Ni₅Ba₆O₁₅ (space group #155) | DFT-r2SCAN | theoretical least direct gap 0.78 eV
NbScPr₂As₂ (space group #115) | DFT-r2SCAN | volume 23 Å³/atom
potassium ferrate(V) (space group #121) | r2SCAN+rVV10 | density 2.70 g/cm³ | cohesive energy 3.95 eV/atom
beta-Cu₂BaS₂ | DFT-r2SCAN | electronic permittivity by r2SCAN 8.36